Computed values

S2W, lattice S atom given an initial recoil energy, 2H polytype (3 W neighbours), 150-atom box at 0 K on the r2SCAN+rVV10 lattice, knock-on velocity parallel to [-1 0.04 0.96 0.42], 4° from head-on at a bonded neighbour, clearing the W atom 2.4 Å ahead by 0.2 Å by r2SCAN molecular dynamics (remark: not checked against measurements) => energy stored in the relaxed damage (after a recoil of 17.2 eV) 6.59 eV
AlF3, recoiling Al atom, α-AlF3 structure, bonded to 6 F, 176-atom cell at 0 K, kicked about 3° off [11-20], 38° from pointing at a bonded neighbour, on a line that passes 0.2 Å from the Al atom 4.8 Å ahead, one trajectory after a recoil of 61.6 eV by HSE06 on r2SCAN geometries (remark: not checked against measurements) => energy stored in the relaxed damage 11.07 eV
GaSb (space group F-43m), recoiling Ga atom, bonded to 4 Sb, 144-atom cell at 0 K, kicked along [0.34 0.92 -1], 49° from pointing at a bonded neighbour, on a line that passes 1.1 Å from the Ga atom 4.2 Å ahead, one trajectory after a recoil of 6.91 eV by PBEsol on r2SCAN geometries (remark: not checked against measurements) => energy stored in the relaxed damage 3.18 eV
AlSb (space group F-43m), lattice Al atom given an initial recoil energy, one simulation of a primary knock-on atom with 4 bonds to antimony, 0 K cell of 144 atoms, launched with 24.8 eV roughly 3° off [-1-1-1] and 68° from head-on toward a bonded neighbor, launch line passing 2.3 Å from the antimony atom 4.6 Å ahead by RPBE on r2SCAN geometries (remark: not checked against measurements; may depend on the cell's size, as an interstitial ended nearer an image of its vacancy; run without spin, though a magnetic state lies lower) => energy stored in the relaxed damage 3.85 eV
InGaAs2, recoiling In atom, CuAu-ordered zinc blende structure, bonded to 4 As, 144-atom cell at 0 K, kicked about 3° off [-1-1-1], 67° from pointing at a bonded neighbour, on a line that passes 2.1 Å from the As atom 4.3 Å ahead, one trajectory after a recoil of 9.09 eV by PBEsol on r2SCAN geometries (remark: not checked against measurements) => energy stored in the relaxed damage 4.10 eV
GaP (space group F-43m), lattice P atom given an initial recoil energy, one simulation of a primary knock-on atom with 4 bonds to gallium, 0 K cell of 144 atoms, launched with 14.3 eV roughly 3° off [-1-1-1] and 3° from head-on toward a bonded neighbor, launch line passing 0.1 Å from the gallium atom 2.4 Å ahead by HSE06 on r2SCAN geometries (remark: not checked against measurements) => energy stored in the relaxed damage 6.54 eV
Sb2Te3, lattice Te atom given an initial recoil energy, tetradymite-type host, struck atom bonded to 3 Sb, 140-atom supercell, 0 K, lattice from r2SCAN+rVV10, kick about 3° from [000-1], 121° from a neighbour bond, straight-line path 2.2 Å from the Sb atom 4.8 Å ahead, one MD trajectory after a 10.9 eV recoil by RPBE on r2SCAN geometries (remark: not checked against measurements) => energy stored in the relaxed damage 2.55 eV